DFT results

We ran r2SCAN meta-GGA on Ag2ZnSnS4 (I-4) (at 8 GPa) and found that its mean atomic volume is 20.7 Å3/atom.

When TaPt (P4/mmm) is calculated with TPSS, the mean atomic volume is 16.2 Å3/atom.

We ran r2SCAN+D3(BJ) on C6N6O3 (P63/m) (1 GPa) and found that its frequency of the lowest Γ-point optical mode (negative values denote imaginary frequencies) is 74.35 cm-1.

When LaScPt2Zn (I-4m2) is calculated with SevenNet-0 (machine-learned potential), the ΔEf is -1.05 eV atom⁻¹.